| crystal | system | theory | remark | initial-state Ga 1s binding-energy shift (relative to its element's mean in the defect-free film) [eV] | initial-state Ga 1s binding-energy shift (relative to the same atom without the defect) [eV] |
|---|---|---|---|---|---|
| amorphous-phase InGaZnO$_4$ | Ga atom (bonded to 4 O; 3.71 Å from the defect) at an O vacancy holding one H (charge +1; as H on metal; the missing O was bonded to 2 In and 1 Ga; nearest metals Ga at 1.8 Å, In at 2.2 Å, In at 3.0 Å, Ga at 3.7 Å and Ga at 3.7 Å) | r2SCAN | not checked against measurements; a learned potential made the glass; without the cell's charged background, about 0.2 eV higher per unit of positive charge; with the core hole its sign may differ | 0.15 | 0.07 |